First-principles data

According to HSE06, the W interstitial in gallium nitride (remark: further charges may be stable) has a transition level above valence band (+5/+4) of 0.28 eV, a transition level below conduction band (+5/+4) of 2.91 eV, a transition level above valence band (+4/+3) of 1.37 eV, a transition level below conduction band (+4/+3) of 1.83 eV, a transition level above valence band (+3/+2) of 1.50 eV and a transition level below conduction band (+3/+2) of 1.70 eV.

At the r2SCAN with HSE06 band edges level, a Ni atom occupying a Zn lattice site in zinc antimonite (space group P4$_{2}$/mbc) shows a transition level above valence band (+1/0) of 0.85 eV and a transition level below conduction band (+1/0) of 2.78 eV.